Relaxed structures from a DFT study of Nb on C's site in C (Fd-3m)

They can include metastable forms and reference structures, such as a clean host or a free molecule. Learned potentials proposed many of the starting structures, and made any amorphous part.

A periodic cell (C215Nb, charge -1, net moment 2 μB), relaxed in HSE06:
216
Lattice="0 0 10.6793 0 -10.6793 0 10.6793 0 0" pbc="T T T"
C 4.21 -6.88 0.24
C 2.02 -4.69 0.24
C 0.44 -10.238 0.444
C 4.008 -10.239 0.442
C 7.575 -10.244 0.445
C 2.228 -8.463 0.448
C 5.828 -8.498 0.445
C 9.341 -8.46 0.444
C 0.436 -6.671 0.448
C 7.569 -6.677 0.442
C 5.794 -4.898 0.448
C 9.34 -4.892 0.442
C 0.402 -3.072 0.445
C 4.001 -3.106 0.448
C 7.568 -3.11 0.444
C 2.222 -1.33 0.442
C 5.79 -1.331 0.444
C 9.334 -1.325 0.445
C 6.697 -9.367 1.331
C 10.212 -9.367 1.338
C 3.115 -9.35 1.335
C 4.946 -7.616 1.306
C 8.455 -7.567 1.335
Nb 3.115 -5.785 1.335
C 6.68 -5.785 1.335
C 10.229 -5.785 1.335
C 1.284 -3.954 1.306
C 8.455 -4.002 1.335
C 3.115 -2.22 1.335
C 6.697 -2.203 1.338
C 10.212 -2.203 1.331
C 1.332 -0.445 1.335
C 4.897 -0.445 1.335
C 8.455 -0.445 1.335
C 1.284 -7.616 1.364
C 4.946 -3.954 1.364
C 2.222 -10.239 2.228
C 5.79 -10.238 2.225
C 9.334 -10.244 2.225
C 0.402 -8.498 2.224
C 4.001 -8.463 2.221
C 7.568 -8.46 2.225
C 5.794 -6.671 2.221
C 9.34 -6.677 2.228
C 0.436 -4.898 2.221
C 7.569 -4.892 2.228
C 2.228 -3.106 2.221
C 5.828 -3.072 2.224
C 9.341 -3.11 2.225
C 0.44 -1.331 2.225
C 4.008 -1.33 2.228
C 7.575 -1.325 2.225
C 2.02 -6.88 2.43
C 4.21 -4.69 2.43
C 1.326 -9.363 3.124
C 4.894 -9.347 3.114
C 8.452 -9.348 3.118
C 6.677 -7.564 3.114
C 10.216 -7.574 3.124
C 8.455 -5.785 3.117
C 6.693 -3.995 3.124
C 10.232 -4.005 3.114
C 1.335 -2.223 3.114
C 4.904 -2.207 3.124
C 8.457 -2.221 3.118
C 3.115 -0.445 3.117
C 6.678 -0.442 3.118
C 10.231 -0.448 3.118
C 3.086 -7.616 3.166
C 1.284 -5.814 3.166
C 4.946 -5.755 3.166
C 3.144 -3.954 3.166
C 0.44 -10.242 4.01
C 4.005 -10.238 4.01
C 7.564 -10.234 4.006
C 2.225 -8.498 4.048
C 5.783 -8.453 4.003
C 9.337 -8.46 4.01
C 0.402 -6.674 4.048
C 4.001 -6.671 4.013
C 7.568 -6.675 4.01
C 2.228 -4.898 4.013
C 5.828 -4.895 4.048
C 9.341 -4.894 4.01
C 0.447 -3.116 4.003
C 4.005 -3.072 4.048
C 7.572 -3.11 4.01
C 2.225 -1.331 4.01
C 5.79 -1.327 4.01
C 9.345 -1.336 4.006
C 3.111 -9.367 4.917
C 6.674 -9.344 4.894
C 10.231 -9.347 4.898
C 1.326 -7.574 4.913
C 4.894 -7.564 4.897
C 8.452 -7.567 4.898
C 3.115 -5.785 4.9
C 6.697 -5.781 4.917
C 10.212 -5.788 4.917
C 1.335 -4.005 4.897
C 4.904 -3.995 4.913
C 8.457 -4.002 4.898
C 3.118 -2.203 4.917
C 6.678 -2.222 4.898
C 10.235 -2.225 4.894
C 1.332 -0.448 4.898
C 4.898 -0.442 4.898
C 8.455 -0.445 4.896
C 2.225 -10.244 5.795
C 5.786 -10.234 5.784
C 9.343 -10.236 5.786
C 0.44 -8.46 5.792
C 4.005 -8.46 5.788
C 7.564 -8.456 5.784
C 2.222 -6.677 5.789
C 5.79 -6.675 5.788
C 9.334 -6.675 5.795
C 0.44 -4.894 5.788
C 4.008 -4.892 5.789
C 7.575 -4.895 5.795
C 2.225 -3.11 5.788
C 5.79 -3.11 5.792
C 9.345 -3.113 5.784
C 0.444 -1.336 5.784
C 4.005 -1.325 5.795
C 7.566 -1.334 5.786
C 1.332 -9.348 6.677
C 4.898 -9.348 6.672
C 8.455 -9.346 6.674
C 3.115 -7.567 6.674
C 6.678 -7.567 6.672
C 10.231 -7.567 6.677
C 1.332 -5.785 6.674
C 4.897 -5.785 6.674
C 8.455 -5.785 6.674
C 3.115 -4.002 6.674
C 6.678 -4.002 6.677
C 10.231 -4.002 6.672
C 1.332 -2.221 6.672
C 4.898 -2.221 6.677
C 8.455 -2.224 6.674
C 3.115 -0.445 6.674
C 6.676 -0.445 6.674
C 10.233 -0.445 6.674
C 0.444 -10.234 7.565
C 4.005 -10.244 7.554
C 7.566 -10.236 7.563
C 2.225 -8.46 7.561
C 5.79 -8.46 7.557
C 9.345 -8.456 7.565
C 0.44 -6.675 7.561
C 4.008 -6.677 7.56
C 7.575 -6.675 7.554
C 2.222 -4.892 7.56
C 5.79 -4.894 7.561
C 9.334 -4.895 7.554
C 0.44 -3.11 7.557
C 4.005 -3.11 7.561
C 7.564 -3.113 7.565
C 2.225 -1.325 7.554
C 5.786 -1.336 7.565
C 9.343 -1.334 7.563
C 3.118 -9.367 8.432
C 4.904 -7.574 8.436
C 3.115 -5.785 8.449
C 6.697 -5.788 8.432
C 10.212 -5.781 8.432
C 1.326 -3.995 8.436
C 3.111 -2.203 8.432
C 6.678 -9.347 8.451
C 10.235 -9.344 8.455
C 1.335 -7.564 8.452
C 8.457 -7.567 8.451
C 4.894 -4.005 8.452
C 8.452 -4.002 8.451
C 6.674 -2.225 8.455
C 10.231 -2.222 8.451
C 1.332 -0.442 8.451
C 4.898 -0.448 8.451
C 8.455 -0.445 8.453
C 2.225 -10.238 9.339
C 5.79 -10.242 9.339
C 9.345 -10.234 9.343
C 0.447 -8.453 9.346
C 4.005 -8.498 9.301
C 7.572 -8.46 9.339
C 2.228 -6.671 9.336
C 5.828 -6.674 9.301
C 9.341 -6.675 9.339
C 0.402 -4.895 9.301
C 4.001 -4.898 9.335
C 7.568 -4.894 9.339
C 2.225 -3.072 9.301
C 5.783 -3.116 9.346
C 9.337 -3.11 9.339
C 0.44 -1.327 9.339
C 4.005 -1.331 9.339
C 7.564 -1.336 9.343
C 4.904 -9.363 10.225
C 1.335 -9.347 10.235
C 8.457 -9.348 10.231
C 3.144 -7.616 10.183
C 6.693 -7.574 10.225
C 10.232 -7.564 10.235
C 1.284 -5.755 10.183
C 4.946 -5.814 10.183
C 8.455 -5.785 10.232
C 3.086 -3.954 10.183
C 6.677 -4.005 10.235
C 10.216 -3.995 10.225
C 1.326 -2.207 10.225
C 4.894 -2.223 10.235
C 8.452 -2.221 10.231
C 3.115 -0.445 10.232
C 6.678 -0.448 10.231
C 10.231 -0.442 10.231

A periodic cell (C215Nb, charge +1), relaxed in HSE06:
216
Lattice="0 0 10.6793 0 -10.6793 0 10.6793 0 0" pbc="T T T"
C 2.058 -4.727 0.141
C 0.437 -10.243 0.441
C 4.005 -10.235 0.444
C 7.563 -10.233 0.445
C 2.214 -8.475 0.443
C 9.335 -8.462 0.443
C 0.43 -6.68 0.439
C 4.037 -6.707 0.413
C 7.565 -6.675 0.444
C 5.806 -4.884 0.443
C 9.337 -4.894 0.435
C 0.41 -3.08 0.414
C 4.011 -3.1 0.439
C 7.573 -3.107 0.441
C 2.224 -1.328 0.435
C 5.792 -1.326 0.443
C 9.336 -1.327 0.439
C 5.787 -8.457 0.454
C 3.113 -9.355 1.337
C 10.207 -9.374 1.334
C 6.676 -9.346 1.337
C 1.273 -7.652 1.342
C 4.895 -7.565 1.345
C 8.45 -7.57 1.334
C 6.685 -5.783 1.337
C 10.221 -5.795 1.325
C 1.284 -3.953 1.282
C 8.458 -4.003 1.331
C 4.983 -3.943 1.342
C 3.125 -2.211 1.325
C 6.704 -2.198 1.334
C 10.221 -2.212 1.325
C 1.333 -0.448 1.331
C 4.9 -0.441 1.334
C 8.452 -0.442 1.334
Nb 2.814 -5.483 1.636
C 2.223 -10.245 2.227
C 5.79 -10.236 2.228
C 9.333 -10.249 2.224
C 0.394 -8.513 2.225
C 4.006 -8.475 2.235
C 7.566 -8.46 2.228
C 5.806 -6.676 2.235
C 9.337 -6.685 2.226
C 0.421 -4.91 2.21
C 7.575 -4.893 2.227
C 2.24 -3.091 2.21
C 5.844 -3.064 2.225
C 9.346 -3.114 2.219
C 0.444 -1.337 2.219
C 4.015 -1.328 2.226
C 7.579 -1.324 2.224
C 2.057 -6.979 2.392
C 4.309 -4.727 2.392
C 1.324 -9.374 3.125
C 4.9 -9.354 3.12
C 8.451 -9.353 3.117
C 6.684 -7.57 3.12
C 10.213 -7.588 3.119
C 8.458 -5.789 3.117
C 6.705 -3.994 3.125
C 10.235 -4.007 3.113
C 1.337 -2.225 3.113
C 4.918 -2.204 3.119
C 8.463 -2.222 3.115
C 10.232 -0.453 3.115
C 3.119 -0.448 3.117
C 6.683 -0.441 3.117
C 3.108 -7.652 3.176
C 1.284 -5.838 3.166
C 4.983 -5.778 3.176
C 3.168 -3.953 3.166
C 0.44 -10.251 4.01
C 4.009 -10.243 4.013
C 7.566 -10.235 4.008
C 5.788 -8.458 4.008
C 9.335 -8.467 4.011
C 0.41 -6.705 4.039
C 4.011 -6.68 4.019
C 7.573 -6.679 4.013
C 2.24 -4.91 4.029
C 9.346 -4.9 4.006
C 0.451 -3.12 3.999
C 4.036 -3.08 4.039
C 7.581 -3.11 4.01
C 2.231 -1.337 4.006
C 5.797 -1.325 4.011
C 9.348 -1.339 4.004
C 2.225 -8.513 4.056
C 5.844 -4.895 4.056
C 3.115 -9.374 4.922
C 10.231 -9.354 4.898
C 6.676 -9.346 4.899
C 1.331 -7.588 4.916
C 4.901 -7.571 4.903
C 8.453 -7.572 4.901
C 3.125 -5.795 4.908
C 6.704 -5.785 4.922
C 10.221 -5.794 4.908
C 1.337 -4.007 4.894
C 4.918 -4.001 4.916
C 8.463 -4.005 4.897
C 3.124 -2.212 4.908
C 6.684 -2.222 4.898
C 10.237 -2.228 4.892
C 1.335 -0.453 4.897
C 4.902 -0.443 4.901
C 8.456 -0.447 4.896
C 2.226 -10.249 5.796
C 5.787 -10.233 5.79
C 9.343 -10.238 5.786
C 0.439 -8.467 5.794
C 4.007 -8.462 5.794
C 7.563 -8.457 5.79
C 2.224 -6.685 5.792
C 5.792 -6.676 5.794
C 9.336 -6.681 5.793
C 0.444 -4.9 5.783
C 4.015 -4.894 5.792
C 7.579 -4.896 5.796
C 2.231 -3.114 5.783
C 5.797 -3.108 5.794
C 9.348 -3.115 5.781
C 0.445 -1.339 5.781
C 4.011 -1.327 5.793
C 7.568 -1.333 5.786
C 1.332 -9.353 6.678
C 4.897 -9.344 6.681
C 8.452 -9.347 6.677
C 3.116 -7.57 6.679
C 6.674 -7.567 6.681
C 10.228 -7.572 6.676
C 1.333 -5.789 6.671
C 4.9 -5.786 6.679
C 8.452 -5.786 6.677
C 3.119 -4.003 6.671
C 6.683 -4.002 6.678
C 10.232 -4.005 6.666
C 1.335 -2.222 6.666
C 4.902 -2.219 6.676
C 8.456 -2.224 6.673
C 3.116 -0.442 6.677
C 6.677 -0.443 6.677
C 10.233 -0.447 6.673
C 0.44 -3.11 7.548
C 0.442 -10.235 7.563
C 4.005 -10.233 7.566
C 7.563 -10.233 7.566
C 2.222 -8.46 7.563
C 5.783 -8.453 7.57
C 9.34 -8.457 7.566
C 0.437 -6.679 7.556
C 4.005 -6.675 7.564
C 7.563 -6.675 7.566
C 2.223 -4.893 7.554
C 5.79 -4.892 7.563
C 9.333 -4.896 7.55
C 4.009 -3.107 7.556
C 7.566 -3.111 7.563
C 2.226 -1.324 7.55
C 5.787 -1.33 7.566
C 9.343 -1.333 7.561
C 1.329 -7.57 8.445
C 3.113 -5.783 8.444
C 10.207 -5.785 8.425
C 1.324 -3.994 8.424
C 4.9 -3.999 8.445
C 8.451 -4.002 8.446
C 3.115 -2.198 8.425
C 10.231 -2.222 8.445
C 1.332 -0.441 8.446
C 3.113 -9.346 8.453
C 6.672 -9.342 8.457
C 10.23 -9.346 8.453
C 4.891 -7.561 8.459
C 8.448 -7.567 8.455
C 6.676 -5.783 8.453
C 6.676 -2.22 8.453
C 4.897 -0.439 8.455
C 8.452 -0.443 8.452
C 2.222 -10.236 9.339
C 5.783 -10.229 9.346
C 9.34 -10.233 9.342
C 0.441 -8.458 9.341
C 3.996 -8.457 9.342
C 7.559 -8.453 9.346
C 2.214 -6.676 9.324
C 5.787 -6.666 9.342
C 9.335 -6.676 9.337
C 0.394 -4.895 9.286
C 4.006 -4.884 9.324
C 7.566 -4.892 9.339
C 2.225 -3.064 9.286
C 5.788 -3.111 9.341
C 9.335 -3.108 9.332
C 0.439 -1.325 9.332
C 4.007 -1.326 9.337
C 7.563 -1.33 9.342
C 1.273 -5.778 10.146
C 3.108 -3.943 10.146
C 1.329 -9.354 10.229
C 4.891 -9.34 10.238
C 8.448 -9.344 10.232
C 3.105 -7.565 10.234
C 6.67 -7.561 10.238
C 10.226 -7.571 10.228
C 4.895 -5.774 10.234
C 8.45 -5.786 10.229
C 6.684 -3.999 10.229
C 10.213 -4.001 10.211
C 1.331 -2.204 10.211
C 4.901 -2.216 10.228
C 8.453 -2.219 10.227
C 3.116 -0.441 10.229
C 6.674 -0.439 10.232
C 10.228 -0.444 10.227

A periodic cell (C215Nb, net moment 1 μB), relaxed in HSE06:
216
Lattice="0 0 10.6793 0 -10.6793 0 10.6793 0 0" pbc="T T T"
C 4.197 -6.888 0.252
C 2.031 -4.679 0.252
C 0.437 -10.239 0.444
C 4.008 -10.241 0.441
C 7.574 -10.243 0.444
C 2.224 -8.476 0.445
C 5.827 -8.501 0.443
C 9.34 -8.459 0.445
C 7.568 -6.676 0.442
C 9.339 -4.891 0.442
C 0.401 -3.067 0.443
C 4.004 -3.091 0.445
C 7.568 -3.108 0.445
C 2.22 -1.326 0.441
C 5.791 -1.328 0.444
C 9.333 -1.324 0.444
C 0.435 -6.674 0.451
C 5.793 -4.893 0.451
C 3.114 -9.358 1.335
C 6.697 -9.367 1.332
C 10.211 -9.367 1.338
C 4.947 -7.626 1.311
C 8.454 -7.566 1.335
Nb 3.114 -5.784 1.335
C 6.68 -5.784 1.335
C 10.228 -5.784 1.335
C 8.454 -4.001 1.335
C 1.281 -3.941 1.311
C 3.114 -2.209 1.335
C 6.696 -2.201 1.338
C 10.211 -2.201 1.332
C 1.33 -0.444 1.335
C 4.898 -0.444 1.335
C 8.454 -0.444 1.335
C 1.281 -7.626 1.359
C 4.947 -3.941 1.359
C 2.22 -10.241 2.229
C 5.791 -10.239 2.226
C 9.333 -10.243 2.226
C 0.401 -8.501 2.226
C 4.004 -8.476 2.225
C 7.568 -8.459 2.225
C 5.793 -6.674 2.219
C 9.339 -6.676 2.227
C 0.435 -4.893 2.219
C 7.568 -4.891 2.227
C 2.224 -3.091 2.225
C 5.827 -3.067 2.226
C 9.34 -3.108 2.225
C 0.437 -1.328 2.226
C 4.008 -1.326 2.229
C 7.574 -1.324 2.226
C 2.031 -6.888 2.418
C 4.197 -4.679 2.418
C 1.324 -9.365 3.125
C 4.896 -9.351 3.117
C 8.451 -9.347 3.118
C 6.676 -7.565 3.115
C 10.217 -7.573 3.122
C 8.454 -5.784 3.117
C 6.69 -3.994 3.122
C 10.231 -4.002 3.115
C 1.332 -2.216 3.117
C 4.904 -2.202 3.125
C 8.456 -2.22 3.118
C 3.114 -0.444 3.119
C 6.679 -0.442 3.118
C 10.228 -0.446 3.118
C 3.09 -7.626 3.168
C 1.294 -5.805 3.155
C 4.934 -5.762 3.155
C 3.138 -3.941 3.168
C 0.438 -10.242 4.011
C 4.005 -10.239 4.012
C 7.564 -10.232 4.007
C 2.223 -8.5 4.048
C 5.783 -8.454 4.004
C 9.336 -8.458 4.01
C 0.409 -6.675 4.04
C 3.998 -6.674 4.014
C 7.567 -6.674 4.009
C 2.23 -4.893 4.014
C 5.819 -4.892 4.039
C 9.341 -4.893 4.009
C 0.445 -3.113 4.004
C 4.005 -3.067 4.048
C 7.571 -3.109 4.01
C 2.223 -1.328 4.012
C 5.79 -1.325 4.011
C 9.344 -1.335 4.007
C 3.111 -9.367 4.917
C 6.674 -9.343 4.895
C 10.23 -9.346 4.898
C 1.327 -7.573 4.911
C 4.894 -7.565 4.897
C 8.451 -7.566 4.898
C 3.114 -5.784 4.901
C 6.691 -5.781 4.912
C 10.216 -5.786 4.912
C 1.334 -4.002 4.897
C 4.901 -3.994 4.911
C 8.456 -4.001 4.898
C 3.117 -2.201 4.917
C 6.677 -2.221 4.898
C 10.233 -2.224 4.895
C 1.33 -0.446 4.9
C 4.898 -0.442 4.9
C 8.454 -0.444 4.896
C 2.223 -10.243 5.795
C 5.786 -10.232 5.785
C 9.342 -10.234 5.786
C 0.439 -8.458 5.792
C 4.004 -8.459 5.788
C 7.563 -8.455 5.784
C 2.221 -6.676 5.789
C 5.788 -6.674 5.787
C 9.336 -6.674 5.792
C 0.44 -4.893 5.787
C 4.007 -4.891 5.789
C 7.572 -4.893 5.792
C 2.224 -3.108 5.788
C 5.789 -3.109 5.792
C 9.344 -3.113 5.784
C 0.442 -1.335 5.785
C 4.005 -1.324 5.795
C 7.565 -1.333 5.786
C 1.331 -9.347 6.677
C 4.897 -9.347 6.672
C 8.454 -9.344 6.675
C 3.114 -7.566 6.675
C 6.677 -7.566 6.672
C 10.23 -7.566 6.677
C 1.332 -5.784 6.675
C 4.896 -5.784 6.675
C 8.454 -5.784 6.675
C 3.114 -4.001 6.675
C 6.677 -4.001 6.677
C 10.23 -4.001 6.672
C 1.331 -2.22 6.672
C 4.897 -2.22 6.677
C 8.454 -2.223 6.675
C 3.114 -0.444 6.675
C 6.675 -0.444 6.675
C 10.232 -0.444 6.675
C 0.442 -10.232 7.564
C 4.005 -10.243 7.554
C 7.565 -10.234 7.563
C 2.224 -8.459 7.561
C 5.789 -8.458 7.557
C 9.344 -8.455 7.565
C 0.44 -6.674 7.562
C 4.007 -6.676 7.56
C 7.572 -6.674 7.557
C 2.221 -4.891 7.56
C 5.788 -4.893 7.562
C 9.336 -4.893 7.557
C 0.439 -3.109 7.557
C 4.004 -3.108 7.561
C 7.563 -3.113 7.565
C 2.223 -1.324 7.554
C 5.786 -1.335 7.564
C 9.342 -1.333 7.563
C 3.117 -9.367 8.432
C 4.901 -7.573 8.438
C 3.114 -5.784 8.449
C 6.691 -5.786 8.437
C 10.216 -5.781 8.437
C 1.327 -3.994 8.438
C 3.111 -2.201 8.432
C 1.33 -0.442 8.449
C 4.898 -0.446 8.449
C 6.677 -9.346 8.451
C 10.233 -9.343 8.454
C 1.334 -7.565 8.452
C 8.456 -7.566 8.451
C 4.894 -4.002 8.452
C 8.451 -4.001 8.451
C 6.674 -2.224 8.454
C 10.23 -2.221 8.451
C 8.454 -0.444 8.453
C 2.223 -10.239 9.337
C 5.79 -10.242 9.338
C 9.344 -10.232 9.342
C 0.445 -8.454 9.345
C 4.005 -8.5 9.301
C 7.571 -8.458 9.339
C 2.23 -6.674 9.335
C 5.819 -6.675 9.31
C 9.341 -6.674 9.34
C 0.409 -4.892 9.31
C 3.998 -4.893 9.335
C 7.567 -4.893 9.34
C 2.223 -3.067 9.301
C 5.783 -3.113 9.345
C 9.336 -3.109 9.339
C 0.438 -1.325 9.338
C 4.005 -1.328 9.337
C 7.564 -1.335 9.342
C 1.332 -9.351 10.232
C 4.904 -9.365 10.224
C 8.456 -9.347 10.231
C 3.138 -7.626 10.181
C 6.69 -7.573 10.227
C 10.231 -7.565 10.234
C 1.294 -5.762 10.194
C 4.934 -5.805 10.194
C 8.454 -5.784 10.232
C 6.676 -4.002 10.234
C 10.217 -3.994 10.227
C 3.09 -3.941 10.181
C 1.324 -2.202 10.224
C 4.896 -2.216 10.232
C 8.451 -2.22 10.231
C 3.114 -0.444 10.23
C 6.679 -0.446 10.231
C 10.228 -0.442 10.231

A periodic cell (C215Nb, net moment 1 μB), relaxed in HSE06:
216
Lattice="0 0 10.6793 0 -10.6793 0 10.6793 0 0" pbc="T T T"
C 4.22 -6.868 0.251
C 2.011 -4.702 0.251
C 0.44 -10.238 0.444
C 4.008 -10.239 0.441
C 7.575 -10.245 0.443
C 2.225 -8.464 0.45
C 5.832 -8.498 0.442
C 9.339 -8.462 0.443
C 0.423 -6.675 0.444
C 7.573 -6.678 0.44
C 5.807 -4.895 0.444
C 9.337 -4.891 0.44
C 0.398 -3.072 0.442
C 4.006 -3.105 0.45
C 7.57 -3.108 0.443
C 2.223 -1.331 0.441
C 5.79 -1.331 0.444
C 9.335 -1.325 0.443
C 3.115 -9.351 1.334
C 6.698 -9.367 1.331
C 10.212 -9.367 1.336
C 4.958 -7.618 1.31
C 8.455 -7.569 1.334
Nb 3.115 -5.785 1.334
C 6.689 -5.785 1.334
C 10.22 -5.785 1.334
C 1.273 -3.952 1.31
C 8.455 -4 1.334
C 3.115 -2.219 1.334
C 6.698 -2.202 1.336
C 10.212 -2.202 1.331
C 1.333 -0.445 1.334
C 4.898 -0.445 1.334
C 8.455 -0.445 1.334
C 1.273 -7.618 1.358
C 4.958 -3.952 1.358
C 2.223 -10.239 2.226
C 5.79 -10.238 2.224
C 9.335 -10.245 2.224
C 0.398 -8.498 2.225
C 4.006 -8.464 2.218
C 7.57 -8.462 2.225
C 5.808 -6.675 2.224
C 9.337 -6.678 2.227
C 0.423 -4.895 2.224
C 7.573 -4.891 2.227
C 2.225 -3.105 2.218
C 5.832 -3.072 2.225
C 9.339 -3.108 2.225
C 0.44 -1.331 2.224
C 4.008 -1.331 2.226
C 7.575 -1.325 2.224
C 2.01 -6.868 2.417
C 4.22 -4.702 2.417
C 1.325 -9.361 3.121
C 4.896 -9.347 3.114
C 8.453 -9.35 3.117
C 6.683 -7.567 3.116
C 10.213 -7.575 3.124
C 8.455 -5.785 3.118
C 6.696 -3.995 3.124
C 10.227 -4.002 3.116
C 1.334 -2.223 3.114
C 4.905 -2.209 3.121
C 8.457 -2.22 3.117
C 3.115 -0.445 3.116
C 6.678 -0.443 3.117
C 10.231 -0.447 3.117
C 3.094 -7.605 3.154
C 1.273 -5.809 3.167
C 4.958 -5.761 3.167
C 3.136 -3.965 3.154
C 0.441 -10.242 4.009
C 4.006 -10.237 4.007
C 7.564 -10.235 4.006
C 2.224 -8.489 4.038
C 5.785 -8.454 4.003
C 9.336 -8.461 4.01
C 0.398 -6.676 4.047
C 4.006 -6.669 4.013
C 7.57 -6.676 4.011
C 2.225 -4.901 4.013
C 5.832 -4.893 4.047
C 9.339 -4.894 4.011
C 0.445 -3.116 4.003
C 4.007 -3.08 4.038
C 7.574 -3.108 4.01
C 2.225 -1.332 4.007
C 5.79 -1.328 4.009
C 9.346 -1.335 4.006
C 3.113 -9.362 4.911
C 6.675 -9.345 4.894
C 10.232 -9.348 4.897
C 1.325 -7.572 4.91
C 4.896 -7.565 4.896
C 8.453 -7.568 4.899
C 3.115 -5.785 4.899
C 6.698 -5.782 4.916
C 10.212 -5.788 4.916
C 1.334 -4.005 4.896
C 4.905 -3.998 4.91
C 8.457 -4.001 4.899
C 3.118 -2.208 4.911
C 6.678 -2.222 4.897
C 10.235 -2.225 4.894
C 1.333 -0.448 4.897
C 4.898 -0.443 4.897
C 8.455 -0.445 4.895
C 2.225 -10.242 5.791
C 5.786 -10.234 5.783
C 9.344 -10.236 5.785
C 0.441 -8.46 5.791
C 4.006 -8.459 5.786
C 7.564 -8.457 5.784
C 2.223 -6.677 5.788
C 5.79 -6.675 5.787
C 9.335 -6.675 5.794
C 0.44 -4.895 5.787
C 4.008 -4.892 5.788
C 7.575 -4.894 5.794
C 2.225 -3.111 5.786
C 5.79 -3.11 5.791
C 9.346 -3.113 5.784
C 0.444 -1.335 5.783
C 4.006 -1.327 5.791
C 7.566 -1.334 5.785
C 1.333 -9.348 6.676
C 4.898 -9.348 6.671
C 8.455 -9.346 6.673
C 3.115 -7.567 6.673
C 6.678 -7.568 6.671
C 10.231 -7.568 6.676
C 1.333 -5.785 6.673
C 4.898 -5.785 6.673
C 8.455 -5.785 6.673
C 3.115 -4.003 6.673
C 6.678 -4.002 6.676
C 10.231 -4.002 6.671
C 1.333 -2.222 6.671
C 4.898 -2.222 6.676
C 8.455 -2.223 6.673
C 3.115 -0.445 6.673
C 6.676 -0.445 6.673
C 10.234 -0.445 6.673
C 0.444 -10.234 7.564
C 4.006 -10.242 7.556
C 7.566 -10.236 7.562
C 2.225 -8.459 7.561
C 5.79 -8.46 7.556
C 9.346 -8.457 7.563
C 0.44 -6.675 7.559
C 4.008 -6.677 7.559
C 7.575 -6.675 7.553
C 2.223 -4.892 7.559
C 5.79 -4.895 7.559
C 9.335 -4.894 7.553
C 0.441 -3.11 7.556
C 4.006 -3.111 7.561
C 7.564 -3.113 7.563
C 2.225 -1.327 7.556
C 5.786 -1.335 7.564
C 9.344 -1.334 7.562
C 3.118 -9.362 8.436
C 6.678 -9.348 8.45
C 4.905 -7.572 8.437
C 8.457 -7.568 8.448
C 3.115 -5.785 8.447
C 6.698 -5.787 8.431
C 10.212 -5.782 8.431
C 1.325 -3.998 8.437
C 8.453 -4.001 8.448
C 3.113 -2.208 8.436
C 10.232 -2.222 8.45
C 10.235 -9.345 8.453
C 1.334 -7.565 8.451
C 4.896 -4.005 8.451
C 6.675 -2.225 8.453
C 1.333 -0.443 8.45
C 4.898 -0.448 8.45
C 8.455 -0.445 8.452
C 2.225 -10.237 9.339
C 5.79 -10.242 9.338
C 9.346 -10.235 9.341
C 0.445 -8.454 9.344
C 4.007 -8.489 9.308
C 7.574 -8.461 9.337
C 2.225 -6.669 9.334
C 5.832 -6.676 9.3
C 9.339 -6.676 9.336
C 0.398 -4.893 9.3
C 4.006 -4.901 9.334
C 7.57 -4.894 9.336
C 2.224 -3.08 9.308
C 5.785 -3.116 9.344
C 9.336 -3.108 9.337
C 0.441 -1.328 9.338
C 4.006 -1.332 9.339
C 7.564 -1.335 9.341
C 4.905 -9.361 10.226
C 1.334 -9.347 10.233
C 8.457 -9.35 10.23
C 3.136 -7.605 10.193
C 6.696 -7.575 10.223
C 10.227 -7.567 10.231
C 1.273 -5.761 10.18
C 4.958 -5.809 10.18
C 8.455 -5.785 10.229
C 3.094 -3.965 10.193
C 6.683 -4.002 10.231
C 10.213 -3.995 10.223
C 1.325 -2.209 10.226
C 4.896 -2.223 10.233
C 8.453 -2.22 10.23
C 3.115 -0.445 10.231
C 6.678 -0.447 10.23
C 10.231 -0.443 10.23
